Computed values

At the PBE0-D3(BJ)/SMD//B3LYP-D4 level, Si-Si scission by OH⁻(aq) (Si model cluster: SiH2(SiH3)-SiH3) (4 additional explicit water molecules, 1 M etchant, associative mechanism) (remark: this method missed its lab check) shows a Gibbs free energy barrier at 25 °C (largest rise from the reactants or any preceding minimum) of 62.0 kJ mol⁻¹ and a log10 of the per-bond transition state theory rate in s⁻¹ at 25 °C in 1 M etchant of 1.9.
According to DD-r2SCAN, Hf on Ge's site next to a vacancy of Ge in alpha-quartz GeO2 (P3121) (in its lowest form at each charge) (remark: depends on the cell's size; not checked against measurements) has a linear pressure coefficient of ε(0/-1) − E_VBM of 131 meV/GPa and a pressure coefficient of the (0/-1) transition level relative to the conduction band, as depth below the CBM of -84 meV/GPa.
At the HSE06-D3//r2SCAN+rVV10 level, AsH3/GaAs(110), clean surface (undissociated, 0.74 molecules/nm²) (remark: the same calculation in r2SCAN+rVV10 missed its lab check) shows an adsorption energy E_ads (negative = exothermic) of -0.84 eV.
According to rev-vdW-DF2, the band of the Ge-Si stretch of SiH3 bonded to Ge (one mode per cell) at the reacting site after the step SiH4(g) → SiH3* + H* (at two bonded surface atoms (bare Ge and bare Ge)) on H-terminated Si(110) (apart from the reaction site) (computational cell 1.3 nm² in area) (remark: not checked against measurements; the product may have lower forms) has an infrared band strength per cell for out-of-plane polarisation of 0.0 km/mol.
According to ωB97M-V/SMD//B3LYP-D4, aqueous OH⁻ etching of the Ge-O bond of Ge(OH)3-OH (3 additional explicit water molecules, 1 M etchant, associative mechanism) (remark: this method missed its lab check; the change with temperature is unreliable) has a Gibbs free energy barrier at 80 °C (largest rise from the reactants or any preceding minimum) of 43.5 kJ mol⁻¹ and a log10 of the per-bond transition state theory rate in s⁻¹ at 80 °C in 1 M etchant of 6.4.
According to HSE06 on r2SCAN geometries, an O atom (bonded to 2 Ga and 1 Zn; 3.45 Å from the defect) at an O vacancy with one H 3.4 Å away (charge +1; as H on metal; the missing O was bonded to 2 Ga and 1 Zn; the metals nearest to the vacant site are Ga at 1.7 Å, Ga at 2.0 Å, Zn at 2.1 Å, Ga at 3.3 Å and Zn at 3.4 Å) in amorphous Ga-Zn-O with Ga:Zn = 2:1 (remark: such values missed their lab check; a learned potential made the glass) has a C_Q(¹⁷O) of 4.87 MHz.
At the PBEsol on r2SCAN geometries level, vacancy-assisted Re migration in Mo2C (Pbcn) (substituting for Mo, with an Mo vacancy partner, cell setting a < c < b, rich conditions bounded by the elemental phases or by spontaneous vacancy formation, other compounds neglected) (remark: the same calculation in r2SCAN missed its lab check; diffusion in real samples may be far faster) shows an activation energy of diffusion with equilibrium vacancies, Mo-rich of 5.60 eV and an activation energy of diffusion with equilibrium vacancies, C-rich of 5.30 eV.
According to RPBE//r2SCAN+rVV10, the etch step I2(g) → I (on its neighbour I) + I (on the site's own Ge), with the surface's Ge-I parted (the first reaction of I2 near the Ge-Ge back bond of (*Ge)GeI3; once the site has reacted with 2 HI) on Ge(111) with every top Ge atom bearing a single H (periodic surface cell, 1.25 nm² in area) (remark: r2SCAN+rVV10 missed its lab check on barriers; another bond may react more easily) has a reaction barrier with respect to the adsorbed reactant of 0.43 eV, a transition state energy with respect to the separated reactants of 0.44 eV and a backward reaction barrier of 0.45 eV.
According to r2SCAN+rVV10//rev-vdW-DF2, the reaction cyclo[C(CH3)CH2CH2CH2CH]* → cyclo[C(CH3)CH2CH2CHCH]* + H* on Ir(100) (remark: the same calculation in rev-vdW-DF2 missed its lab check) has a reaction barrier measured from the adsorbed reactant of 0.35 eV and a transition-state energy referenced to the vapor-phase reactant of -1.78 eV.
At the DFT (PBEsol) level, the band of the C-H stretch of CH bonded to two C and Ru (4 modes per cell) at the reacting site after the step O-H* + Ru(EtCp)2 → O-Ru(EtCp)* + EtCpH on α-Al2O3(0001) (hydroxylated, bridging OH: 15.3 nm⁻²) (computational cell 1.4 nm² in area) (remark: such values missed their lab check in r2SCAN+rVV10; the product may have lower forms) shows a harmonic vibrational frequency (intensity-weighted average) of 3116 1/cm.
At the PBE0-D3(BJ)//ωB97X-D3(BJ) level, the gas-phase ion-pair formation e⁻ + Hf(NMe2)3(OAc) → Hf(NMe2)2(OAc)⁺ + NMe2⁻ + e⁻ (remark: not checked against measurements) shows a thermochemical threshold at 0 K of 8.45 eV.
According to HSE06 on r2SCAN geometries, an O atom (bonded to 2 In and 2 Ga; to 3 In and 2 Ga without the defect; 3.27 Å from the defect) at an O vacancy holding two H (charge +2; as one H on metal and a hydroxyl; the missing O was bonded to 2 In and 2 Ga; nearest metals Ga at 1.8 Å, Ga at 1.9 Å, In at 2.7 Å, In at 3.2 Å and Ga at 3.5 Å) in amorphous In-Ga-O with In:Ga = 2:1 (remark: such values missed their lab check; a learned potential made the glass; includes a lasting rearrangement of the glass) has a C_Q(¹⁷O) of 3.24 MHz.
At the RPBE//rev-vdW-DF2 level, H2 on Si-terminated Mo3Si(110) with 14.8 O atoms per nm² preadsorbed (slab area 1.35 × 10⁻¹⁴ cm² per cell) (remark: the same calculation in rev-vdW-DF2 missed its lab check on clean surfaces; the surface itself rearranges; the layer rearranges into a lower form than its reference; it binds differently on the clean surface) shows an E_ads − E_ads(clean surface), positive if weaker of 0.17 eV.
According to RPBE//rev-vdW-DF2, the reaction Ni(Me-amd)2* → Ni(Me-amd)* + Me-amd* on Ni/Si-terminated NiSi(111) precovered with 5.2 Cl per nm² (1.54 nm² cell, Me-amd: N,N'-dimethylacetamidinate) (remark: the saddle has no imaginary mode on a rigid slab; the surface itself rearranges; the layer rearranges into a higher form than its reference, and a lower one may exist; the search may have missed a lower arrangement of the layer) has a transition-state energy referenced to the vapor-phase reactant of -0.50 eV and a change in transition-state energy from the clean surface, with both energies relative to the gas of 1.70 eV.
According to DFT (PBEsol), the band of the bend of CH bonded to two C and Co (mixed with the C-C stretch of CH bonded to two C and Co; the highest in wavenumber of 6 such; 2 modes per cell) at the reacting site after the step CoCp(CO)2 → Co(C5H5)(CO)* + CO* on pristine Ru(0001) (computational cell 1.0 nm² in area) (remark: not checked against measurements; the product may have lower forms) has an infrared band strength per cell for out-of-plane polarisation of 0.3 km/mol.
At the r2SCAN on r2SCAN+rVV10 geometries level, a free-standing (100) film of 6 cation layers cut from polar orthorhombic (Pca21) Hf0.5Zr0.5O2 (polar axis c, Hf and Zr in alternate planes, 1×2 cell, bare, doped with 1 La for Hf and 1 F for O per 51 Å² cell, dopants in the second cation layer at the face with the lower vacuum level before doping) (remark: not checked against measurements) shows a La doping energy relative to hexagonal La2O3 and HF as reactants and monoclinic HfO2 and H2O as products of -0.662 eV per La and a doping-induced shift in the vacuum-level offset (high-E_vac side minus low-E_vac side, as assigned before doping) of -0.60 eV.
At the B2GP-PLYP-D3(BJ)//ωB97X-D3(BJ) level, the gas-phase dissociative electron attachment e⁻ + SbMe2(NEtMe) → SbMe2 + NEtMe⁻ (remark: not checked against measurements) shows a thermochemical threshold at 0 K of 1.66 eV.
At the PBEsol ΔSCF on r2SCAN+rVV10 geometries level, a C atom (in C4H10AlO3; bonded to 2 H, O and C) of the adsorbed product of the step O-AlEt2* + O3 → O-AlEt(CH2CH2-OOOH)* (earlier: AlEt3 monomer binds at O-H and loses Et as C2H6) on low-cristobalite SiO2 (101) facet terminated by single silanols at 4.9/nm² (coverage 0.61 × 10¹⁴ cm⁻²) (remark: its lab check passed, but had no case like this; the product may have lower forms) shows a C 1s core ionization energy (relative to the vacuum level of the surface with no adsorbate, calibrated using one experimental peak) of 291.53 eV.
According to HSE06 hybrid DFT, F replacing O adjacent to In replacing Hf in monoclinic HfO2 (O site with 3 Hf ligands, mean bond length 2.08 Å, net spin moment 1 μB when the charge is -1 and 0 μB when it is -2) (remark: one charge is never the lowest (negative U); it has rearranged away from the named sites) has a charge-state transition level (2-/-) referenced to the VBM of 4.64 eV and a charge-state transition level (2-/-) under the CBM of 1.08 eV.
According to HSE06 hybrid DFT, N on O's site next to interstitial H in beta-Ga2O3 (C2/m) (on the O site with 3 Ga neighbours at a mean 1.91 Å, net spin 1 μB at charge +3 and 0 μB at charge +2, in a metastable form at charge +2) (remark: the pair isn't bound at some charges; such energies were too low in their lab check) has a vertical luminescence energy for conduction-band electron capture, initial defect charge +3 of 0.82 eV and a vertical optical ionization energy, electron to the conduction band, initial charge state +2 of 4.15 eV.
According to HSE06 (partly with r2SCAN force constants) + T-matrix and Boltzmann transport, a Cl interstitial defect in wurtzite GaN (charge state +1, free-carrier scattering neglected, defect concentration 1 × 10²⁰ cm⁻³, T = 300 K, RTA) (remark: the same calculation in r2SCAN missed its lab check on dopants that give free carriers; the defect's scattering is probably a little low; rough, as a distortion around the defect is nearly unstable) has a frequency below which phonons carry 50% of the heat of 4.1 THz and a phonon mean free path ℓ at which the normalised accumulated κ is 50% of 78 nm.
At the rev-vdW-DF2 level, the band of the Ga-O stretch of OH bonded to Ga (one mode per cell) at the reacting site after the step O-MoO2Cl* + H2O → O-MoO2(OH)* + HCl (earlier: MoO2Cl2 binds at O-H and loses Cl as HCl) on OH-terminated amorphous InGaZnO4 (6.9 OH nm⁻²) (computational cell 1.2 nm² in area) (remark: not checked against measurements; one small patch, and a learned potential made the glass; the product may have lower forms) shows an infrared band strength per cell for out-of-plane polarisation of 26 km/mol.
According to ωB97M-V//ωB97X-D3(BJ), the pre-reaction adduct for gas-phase formation of Si(OH)(OCH3)2(CH2CH2CH3) and Si(OCH3)(OSiH3)3 from Si(OCH3)3(CH2CH2CH3) and Si(OH)(OSiH3)3 (singlet; second reactant: a molecular model of a lone silanol; surface modeled: silica) (remark: not checked against measurements) has an enthalpy at 298 K with respect to the infinitely separated reactants of -54.7 kJ mol⁻¹.
At the harmonic transition-state theory on rev-vdW-DF2 level, SiCl4* scission to SiCl3* + Cl* over Ni-terminated δ-phase Ni2Si (100) (lattice axes b < a < c) carrying 5.7 preadsorbed CO per nm² (slab area 1.05 × 10⁻¹⁴ cm² per cell) (remark: this method missed its lab check on clean surfaces' barriers; the layer rearranges into a higher form than its reference, and a lower one may exist; any barrier to entering the layer is left out; may be too fast, as any rise to the separated fragments isn't counted) shows a common logarithm of the reaction probability per surface collision from the gas phase at 300 °C, layer blocking not included of -5.5.